{"formula": "FeO₁₁P₃Si", "sg": "R3̄c", "xc": "r2SCAN+U", "hydrostatic pressure coefficient of the energy gap [meV/GPa]": 38.7, "calculated ∂Eg/∂(ln V) [eV]": -1.97, "logarithmic volume derivative of the magnetic moment": 0.00, "K [GPa]": 50.8}
{"formula": "CsBiNb2O7", "sg": "Pmc21", "xc": "DFT-r2SCAN", "energy separation ΔE to the next valence band [eV]": 0.09}
{"formula": "Nb4Fe3Si5", "sg": "Amm2", "xc": "DFT-r2SCAN", "average Bader volume of Nb [Å3]": 14.0, "average Bader volume of Fe [Å3]": 12.0, "average Bader volume of Si [Å3]": 13.6}
{"formula": "Na₂NiRh₂Se₆", "sg": "C2/m", "xc": "DFT-HSE06", "calculated bandgap energy [eV]": 0.8}
{"formula": "CoGaMo", "sg": "I4mm", "xc": "DFT-r2SCAN", "average interband dielectric loss factor ε″ over the 800–2500 nm band": 29}
{"formula": "Si₆Y₄Zn₅", "sg": "Cmc2₁", "xc": "DFT-r2SCAN", "Si–Si nearest-neighbor distance [Å]": 2.37, "distance between the nearest zinc and silicon atoms [Å]": 2.43, "distance between the nearest yttrium and silicon atoms [Å]": 2.87}
{"formula": "Ag₂Ba₂CaS₄", "sg": "C2/m", "xc": "DFT-HSE06", "calculated minimum direct energy gap [eV]": 2.44, "calculated band gap including spin-orbit coupling [eV]": 2.43}
{"formula": "Sc3Co7Zn2", "sg": "R-3m", "xc": "DFT-r2SCAN", "logarithmic volume derivative of the magnetic moment": 0.97, "K [GPa]": 135}
{"formula": "F₆K₅Rb", "sg": "C2/m", "xc": "DFT-r2SCAN", "electron DOS mass mde [m0]": 0.53, "conduction band effective density of states Nc at 300 K [per cm³]": 9.8e+18, "energy separation between the two lowest conduction bands [eV]": 2.49, "hole effective mass [m0]": 12, "density of states effective mass of holes [m0]": 36, "effective DOS Nv (T = 300 K) [per cm³]": 5.3e+21}
{"formula": "CaHfN2", "sg": "R-3m", "xc": "DFT-HSE06", "calculated minimum direct energy gap [eV]": 2.33, "calculated band gap including spin-orbit coupling [eV]": 1.40, "calculated minimum direct band gap with spin-orbit coupling [eV]": 2.22}
{"formula": "BaP₂RuTi", "sg": "I4̄m2", "xc": "DFT-r2SCAN", "CIELAB lightness L*": 69, "CIE 1976 a* coordinate": 5, "color parameter b*": 3, "chroma (C*ab)": 6}
{"formula": "Cu₂C₅NH₄SBr", "sg": "Pc", "xc": "DFT-r2SCAN", "distance between the nearest copper and bromine atoms [Å]": 2.39}
{"formula": "Sb₂SiV₄", "sg": "I4/mcm", "xc": "DFT-r2SCAN", "elastic stiffness C11 [GPa]": 173, "elastic stiffness C12 [GPa]": 40.3, "elastic stiffness C13 [GPa]": 36.2, "elastic stiffness C33 [GPa]": 233, "elastic stiffness C44 [GPa]": 83.7, "elastic stiffness C66 [GPa]": 70.1}
{"formula": "SrY₂Zn₃", "sg": "P4/mmm", "xc": "DFT-r2SCAN", "mean atoms-in-molecules (AIM) charge on Sr [e]": 1.23, "mean atoms-in-molecules (AIM) charge on Y [e]": 1.48, "mean atoms-in-molecules (AIM) charge on Zn [e]": -1.40}
{"formula": "CrMnPt₆", "sg": "P4/mmm", "xc": "DFT-r2SCAN", "3d-projected local density of states at the Fermi level per eV per chromium atom": 2.38, "3d-projected local density of states at the Fermi level per eV per manganese atom": 0.22, "5d-projected local density of states at the Fermi level per eV per platinum atom": 0.99}
{"formula": "Y2Ni3Cu", "sg": "P63/mmc", "xc": "DFT-r2SCAN", "Y 4d electron count per atom (filled states)": 2.3, "yttrium 4d band centre (filled states only, Fermi level at zero) [eV]": -2.50, "Ni 3d electron count per atom (filled states)": 8.9, "nickel 3d band centre (filled states only, Fermi level at zero) [eV]": -1.86, "Cu 3d electron count per atom (filled states)": 9.7, "copper 3d band centre (filled states only, Fermi level at zero) [eV]": -3.36}